Q: What does MACE-MPA-0 (machine-learned potential) give for C2Cr4PZn (P-6m2, #187)?
A: The bulk modulus is 171 GPa.

Q: What does MS-B86bl give for a neutral scandium vacancy defect (VSc) (site 2 of 2) in GeSbScTe4 (Cm, #8) (42-atom cell, chemical potentials of the pure elements) (remark: doubtful: it includes the strain energy of another functional's geometry)?
A: The formation energy is 4.28 eV.

Task: estimate the DFT-LDA result for an atomically thin sheet of ordered ZrS1.75Se0.25 (Cm, #8) (3 monolayers).
Answer: hole mass (harmonic mean over directions) 0.233 m_e

Task: estimate the HSE result for a neutral zirconium antisite on the silver site (ZrAg) (site 2 of 2) in Ag2Cs2S3SeZr (P1, #1) (36-atom cell, chemical potentials of the pure elements) (remark: doubtful: it includes the strain energy of another functional's geometry).
Answer: formation energy -0.07 eV

Task: estimate the GGA-PBEsol result for bismuth-site tin (SnBi) in AsAu2BiCs4 (Amm2, #38) (sublattice concentration 1/4).
Answer: net spin moment of the cell 1 μB and largest spin moment on one atom 0.168 μB

Task: estimate the r²SCAN result for Ag2Au6CaSr3 (F222, #22).
Answer: density of states within about 0.4 eV of the Fermi level 0.337 states/eV per atom

Task: estimate the HSE result for the (010) surface of Ca2PdAu (P21/m) (8.9 Å film).
Answer: calculated band gap 0.00 eV

Task: estimate the r²SCAN result for an AsGa3NSb(0 1 0) slab (Imm2, #44) (5.9-Å-thick slab).
Answer: mean distance to the nearest neighbour 2.213 Å, distance between the film's outermost nuclei 4.829 Å and shortest distance between two atoms 1.913 Å

Q: What does HSE give for silicon-site bismuth (BiSi) in tribarium silicate (P-43m, #215) (sublattice concentration 1/4)?
A: The calculated widest gap near the Fermi level is 1.949 eV, the calculated gap between filled and empty levels is 1.643 eV, the net spin moment of the cell is 1 μB and the largest spin moment on one atom is 0.198 μB.

Q: What does WC give for a neutral H interstitial in CsMnCl3 (Pm-3m) (30-atom cell)?
A: The net spin moment of the cell is 1 μB and the largest spin moment on one atom is 4.252 μB.

Task: estimate the r²SCAN result for a neutral chromium vacancy defect (VCr) in Cr4HfW (F-43m, #216) (24-atom supercell).
Answer: mean outward shift of the defect site's first shell of neighbours -0.049 Å and largest shift of a host atom 0.059 Å

Task: estimate the r2SCAN+D3(BJ)-ATM result for phosphorus-site germanium (GeP) (next to 4 Al) in Al3As4In3P2 (P3m1, #156) (sublattice concentration 1/6) (remark: doubtful: the moment doesn't fit the electron count, so bands are partly filled on this k-mesh).
Answer: net spin moment of the cell 0.556 μB and largest spin moment on one atom 0.091 μB

Q: What does r²SCAN give for a slab model of the (100) surface of Ag8Cu (≈9-Å-thick layer, film plane {731} in the underlying cubic frame, outermost Ag exchanged for Au) (remark: doubtful)?
A: The density of states within about 0.2 eV of the Fermi level is 0.254 states/eV per atom.

Task: estimate the BEEF-vdW result for the (11-20) surface of Gd2CCl (R-3m) (7.3 Å film).
Answer: work function 3.05 eV

Task: estimate the GGA-PBEsol result for Cl3Li6N (P-3m1, #164).
Answer: elastic constant C13 17.20 GPa, elastic constant C33 71.82 GPa, elastic constant C44 25.27 GPa, Poisson's ratio (Hill average) 0.211, longitudinal speed of sound in a polycrystal 6.283 km/s and transverse speed of sound in a polycrystal 3.800 km/s

Q: What does optB86b-vdW give for germanium-site arsenic (AsGe) (next to 2 Ge and 2 Si) in Ge3Si7Sn2 (Cm, #8) (sublattice concentration 1/9)?
A: The calculated gap between filled and empty levels is 0.000 eV.

Task: estimate the GGA-PBEsol result for Al6Co3Ir3Ta4 (Fmm2, #42).
Answer: net magnetic moment 0.07 μB/atom

Q: What does DFT-LDA give for a GaMg2(10-10) slab (P-62m, #189) (13.4-Å-thick slab)?
A: The calculated band gap is 0.00 eV.

Task: estimate the HSE result for RbTlO (C2/m).
Answer: calculated band gap 1.94 eV

Q: What does HSE give for a GePt2Y(10-10) slab (P63/mmc, #194) (15.0-Å-thick slab) (remark: doubtful)?
A: The density of states within about 0.2 eV of the Fermi level is 0.269 states/eV per atom.

Task: estimate the PET-OMat-S (machine-learned potential) result for Ni substituting for Rh in IrRhZnAl (F-43m) (1 in 8).
Answer: substitution energy 0.50 eV

Q: What does DFT-LDA give for a CuNi3Y2(10-10) slab (P63/mmc, #194) (13.2-Å-thick slab)?
A: The density of states within about 0.2 eV of the Fermi level is 0.676 states/eV per atom.

Task: estimate the GGA-PBEsol result for a neutral strontium vacancy defect (VSr) in AuSi2SrZn (I-4m2, #119) (25-atom supercell).
Answer: density of states within about 0.4 eV of the Fermi level 0.287 states/eV per atom

Task: estimate the HSE result for the neutral titanium self-interstitial (Ti_i) in O8SiTi3 (Cm, #8) (36-atom supercell).
Answer: calculated widest gap near the Fermi level 2.814 eV, calculated gap between filled and empty levels 0.582 eV, net spin moment of the cell 2 μB and largest spin moment on one atom 1.041 μB